low quartz (silicon(IV) oxide), platinum at an interstitial site, total magnetization (μB): 1 for q = +1, 0 for q = 0; HSE06 (remark: such values missed their lab check); emission width at 0 K (electron capture at charge +1) 0.52 eV; emission width at 0 K (hole capture at charge 0) 0.54 eV